Simulation summary

Within r2SCAN meta-GGA, the (10-1) surface of Na3YSi6O15 (space group C2/m) is found to have a surface energy of 1.03 J/m².

the cubic Ba$_{2}$Si$_{3}$O$_{12}$Te$_{2}$(100) surface (space group P2$_{1}$3) was studied in r2SCAN meta-GGA, where its surface energy equals 0.62 J/m².